DFT results

Q: What does LDA give for orthorhombic Ru2Cl3Br3 (space group Amm2) (remark: doubtful)?
A: The density of states within about 0.4 eV of the Fermi level is 0.636 states/eV per atom.

Task: estimate the PBE result for the (100) face of tetragonal HfO2 (hafnium oxide) (space group P42/nmc) (slab thickness = 12.6 Å).
Answer: mean distance to the nearest neighbour 2.067 Å, distance between the film's outermost nuclei 11.19 Å and shortest distance between two atoms 2.030 Å